Simulation summary

BaMg2O3 [Immm, #71]
functional: r2SCAN
Ba a-axis RMS displacement at 298 K: 0.080 Å
b-axis RMS displacement of Ba at 298 K: 0.082 Å
√⟨u_c²⟩ of Ba at 298 K: 0.086 Å
Mg a-axis RMS displacement at 298 K: 0.071 Å
b-axis RMS displacement of Mg at 298 K: 0.071 Å
√⟨u_c²⟩ of Mg at 298 K: 0.068 Å

Ca2LaNbO6 [Pc, #7]
functional: r2SCAN
Ca a-axis RMS displacement at 298 K: 0.085 Å
b-axis RMS displacement of Ca at 298 K: 0.079 Å
√⟨u_c²⟩ of Ca at 298 K: 0.093 Å
La a-axis RMS displacement at 298 K: 0.084 Å
b-axis RMS displacement of La at 298 K: 0.079 Å
√⟨u_c²⟩ of La at 298 K: 0.084 Å

CuScZrS4 [Imma, #74]
functional: r2SCAN
Zr a-axis RMS displacement at 298 K: 0.082 Å
b-axis RMS displacement of Zr at 298 K: 0.094 Å
√⟨u_c²⟩ of Zr at 298 K: 0.087 Å
S a-axis RMS displacement at 298 K: 0.085 Å
b-axis RMS displacement of S at 298 K: 0.085 Å
√⟨u_c²⟩ of S at 298 K: 0.087 Å

Y2CuB4O10 [P2_1/c, #14]
functional: r2SCAN
Y a-axis RMS displacement at 298 K: 0.064 Å
b-axis RMS displacement of Y at 298 K: 0.058 Å
√⟨u_c²⟩ of Y at 298 K: 0.055 Å
Cu a-axis RMS displacement at 298 K: 0.059 Å
b-axis RMS displacement of Cu at 298 K: 0.083 Å
√⟨u_c²⟩ of Cu at 298 K: 0.058 Å